Calculated properties

At the HSE06 level, interstitial carbon (C(i)) in diamond (carbon) (charge +1, spin 1/2, about D2 symmetry, nucleus: C with 4 C at 1.52 to 1.55 Å, 2.45 Å from the atom with the most spin, mean of 4 alike) shows a ¹³C Fermi contact term a of 4.63 MHz, a dipolar ¹³C hyperfine coupling constant T (A∥ = a_iso + 2T) of 0.78 MHz, an integrated spin magnetization in the atom's Voronoi volume of 0.001 electrons and a site-projected net spin of s character (PAW sphere) of 0.001 electrons.
According to PBEsol on HSE06 geometries, a vacancy on the carbon sublattice paired with a phosphorus-for-carbon substitution (V(C)–P(C)) in 4H-carborundum (4H polytype, charge +2, spin 1/2, on the quasi-cubic site of C and the quasi-cubic site of C, about C1 symmetry, nucleus: C with 4 Si at 1.85 to 1.90 Å, 3.68 Å from the atom with the most spin, mean of 2 alike) has a ¹³C Fermi contact term a of 11.4 MHz, a dipolar ¹³C hyperfine coupling constant T (A∥ = a_iso + 2T) of 2.79 MHz and an integrated spin magnetization in the atom's Voronoi volume of 0.029 electrons.
According to DD-PBE0 on HSE06 geometries, a carbon interstitial defect paired with substitutional arsenic (C(i)–As(Si)) in diamond cubic elemental silicon [#227] (charge 0, spin 1/2, about Cs symmetry, nucleus: C with 2 Si at 1.85 to 1.86 Å and 1 As at 1.90 Å, part of the defect and with the most spin) (remark: sensitive to the k-mesh) has a ¹³C Fermi contact term a of 56.5 MHz, a dipolar ¹³C hyperfine coupling constant T (A∥ = a_iso + 2T) of 49.3 MHz and an integrated spin magnetization in the atom's Voronoi volume of 0.553 electrons.
At the r2SCAN on HSE06 geometries level, a carbon-for-oxygen substitution (C(O)) in magnesium monoxide [#225] (charge -1, spin 1/2, about D3d symmetry, nucleus: C with 6 Mg at 2.11 Å, part of the defect and with the most spin) (remark: in a test radical the isotropic part was over 25% off the all-electron value) shows a ¹³C Fermi contact term a of 63.0 MHz and a dipolar ¹³C hyperfine coupling constant T (A∥ = a_iso + 2T) of 62.4 MHz.
According to PBEsol on HSE06 geometries, a carbon-for-oxygen substitution (C(O)) in corundum (aluminum(III) oxide) (charge -1, spin 1/2, about C2 symmetry, nucleus: C with 4 Al at 1.88 to 1.97 Å, part of the defect and with the most spin) has a ¹³C Fermi contact term a of 30.1 MHz, a dipolar ¹³C hyperfine coupling constant T (A∥ = a_iso + 2T) of 61.5 MHz and an integrated spin magnetization in the atom's Voronoi volume of 0.701 electrons.
According to DD-PBE0 on HSE06 geometries, a carbon-for-oxygen substitution paired with a boron-for-silicon substitution (C(O)–B(Si)) in α-quartz silicon(IV) oxide (charge 0, spin 1/2, about C1 symmetry, nucleus: C with 1 O at 1.38 Å, 1 B at 1.55 Å and 1 Si at 1.85 Å, part of the defect and with the most spin) has a ¹³C Fermi contact term a of 93.6 MHz, a dipolar ¹³C hyperfine coupling constant T (A∥ = a_iso + 2T) of 74.2 MHz and an integrated spin magnetization in the atom's Voronoi volume of 0.761 electrons.
According to PBEsol on HSE06 geometries, a vacancy on the oxygen sublattice paired with a carbon-for-oxygen substitution (V(O)–C(O)) in hafnium zirconate [#7] (polar orthorhombic phase, Hf and Zr in alternate (001) planes, charge +1, spin 1/2, on the O site with 2 Hf and 2 Zr at a mean 2.19 Å and the O site with 2 Hf and 2 Zr at a mean 2.19 Å, about C1 symmetry, nucleus: C with 2 Hf at 2.15 to 2.19 Å and 2 Zr at 2.32 to 2.45 Å, part of the defect and with the most spin) (remark: this charge is never the stable one) has a ¹³C Fermi contact term a of 38.7 MHz, a dipolar ¹³C hyperfine coupling constant T (A∥ = a_iso + 2T) of 51.4 MHz and an integrated spin magnetization in the atom's Voronoi volume of 0.627 electrons.
According to HSE06, a vacancy on the nitrogen sublattice paired with a carbon-for-silicon substitution (V(N)–C(Si)) in β-trisilicon tetranitride [#176] (charge 0, spin 1/2, on the N site with 3 Si at a mean 1.73 Å, about Cs symmetry, nucleus: C with 3 N at 1.45 to 1.46 Å, part of the defect and with the most spin) has a ¹³C Fermi contact term a of 252 MHz, a dipolar ¹³C hyperfine coupling constant T (A∥ = a_iso + 2T) of 70.0 MHz, an integrated spin magnetization in the atom's Voronoi volume of 0.624 electrons, a site-projected net spin of s character (PAW sphere) of 0.046 electrons and an integrated p spin density inside the atomic PAW sphere of 0.359 electrons.
At the DD-PBE0 on HSE06 geometries level, a silicon-for-hafnium substitution paired with a carbon-for-oxygen substitution (Si(Hf)–C(O)) in monoclinic hafnium(IV) oxide [#14] (charge +3, spin 1/2, on the O site with 3 Hf at a mean 2.08 Å, about C1 symmetry, nucleus: C with 2 O at 1.33 to 1.38 Å, 1 Si at 1.84 Å and 1 Hf at 2.71 Å, part of the defect and with the most spin) shows a ¹³C Fermi contact term a of 118 MHz, a dipolar ¹³C hyperfine coupling constant T (A∥ = a_iso + 2T) of 54.7 MHz and an integrated spin magnetization in the atom's Voronoi volume of 0.563 electrons.